mBJ predicts that cubic lead hafnate [Pm-3m, no. 221] has an electron effective mass m* of 0.35 mₑ.
HSE06@PBE gives tetragonal potassium tantalum niobium oxide K2TaNbO6 [P4mm, no. 99] (-2% isotropic strain within the (001) plane) a calculated direct band gap of 4.444 eV.
r2SCAN gives monoclinic niobium molybdenum silicide Nb3MoSi4 [Pm, no. 6] (remark: doubtful: it includes the strain energy of another functional's geometry) a formation energy per atom of -0.5 eV per atom.
PBE+D3(BJ) predicts that hexagonal WNbS2Se2 [P-6m2, no. 187] has a density of electronic states g(E) within roughly 0.2 eV on either side of the Fermi level of 0.474 states/eV per atom.